| Formula | Symmetry | System | Theory | Result |
|---|---|---|---|---|
| tetragonal N11Na3V6 | P4bm, No. 100 | pressure: 12 GPa | DFT-HSE06 | calculated band gap 0.0 eV |
| Ti2SiO6 | C222 | - | DFT-PBEsol | density 2.293 g/cm³; mean distance to the nearest neighbour 1.708 Å; lattice constant a 5.614 Å; lattice constant b 9.370 Å; lattice constant c 6.053 Å; mean distance from the Ti site to its 4 nearest neighbours 1.805 Å |
| hexagonal Fe3Mn3Pb2 | P-6m2, No. 187 | - | DFT-PBEsol | volume 14 Å³/atom |
| trigonal CoRu4 | P-3m1, No. 164 | - | PET-OMat-S (machine-learned potential) | volume 13 Å³/atom |
| rhombohedral Mo4Te3 | R-3m, No. 166 | - | DFT (LDA) | volume 19 Å³/atom |
| tetragonal O6PbSrTi2 | P4/mmm, No. 123 | -2% axial strain in the [001] direction | PET-MAD-S 1.6 (machine-learned potential) | energy relative to the unstrained cell 4.297 meV/atom; uniaxial stress, positive in tension -5.834 GPa |
| tetragonal As2Ga3Sb | I-4m2, No. 119 | - | CHGNet 0.3.0 (machine-learned potential) | lowest optical phonon at the zone centre (negative if imaginary) 44.05 cm⁻¹ |
| trigonal CGaSnV | P3m1, No. 156 | - | vdW-DF-cx | density of states within about 0.2 eV of the Fermi level 0.623 states/eV per atom; mean Fermi velocity 2.567 10⁵ m/s; spin polarisation near the Fermi level 10.88 %; largest spin moment on one atom 0.199 μB |